Calculated properties

According to rev-vdW-DF2//r2SCAN+rVV10, the reaction B(CH3)3(g) → B(CH3)2* + CH3* (dissociative adsorption) at two neighbouring rebonded atoms at a step's foot (bare Si and bare Si) on otherwise H-terminated Si(001)-(2×1) with rebonded SB steps (periodic surface cell, 4.73 nm²) (remark: not checked against measurements) has a pre-reaction adsorption energy, negative when bound of -0.84 eV and an E(product) − E(separated reactants) of -2.31 eV.
At the r2SCAN+rVV10 level, the reaction O-SiH(NMe2)2* + N2O → O-Si(NMe2)2(OH)* + N2 (oxidant's insertion; following O-H* + SiH(NMe2)3 → O-SiH(NMe2)2* + HNMe2; the grafted Si is bonded to one O of the surface) on low-cristobalite SiO2(101) with 4.9 single silanol groups per square nanometre (periodic surface cell, 1.63 nm²) (remark: not checked against measurements) shows a pre-reaction adsorption energy, negative when bound of -0.35 eV, an energy of the separated products relative to the separated reactants of -3.99 eV, an energy of the separated products relative to the separated reactants, at the best site found of -4.20 eV, a reaction energy to the adsorbed product state, referenced to the separated reactants, before desorption of -4.14 eV and an E_des (product) of 0.16 eV.